First-principles data

With DFT-PBEsol, we obtain for Cl on the O site (next to 1 Ga and 2 Sn) in Ga₄SnO₈ (gallium tin oxide) in C2/m (6.25% Cl substitution) a calculated widest gap in the density of states around EF of 1.672 eV and a calculated E_LUMO − E_HOMO of 0.000 eV.

Calculations on a neutral Nb vacancy in NbVO₅ (niobium vanadium oxide) in Cc (pure-element reservoirs, 28-atom supercell) with DFT-PBE (remark: doubtful) yield a formation energy E_f of 16.91 eV.

Calculations on Sc₅MnAl₂C₂ (scandium manganese aluminum carbide) in I4/mmm with DFT-PBEsol yield a ΔEf of -0.49 eV per atom.

With MACE-MPA-0 (machine-learned potential), we obtain for Na₄ZnCdS₄ (sodium zinc cadmium sulfide) in I222 a ΔEf of -0.94 eV per atom.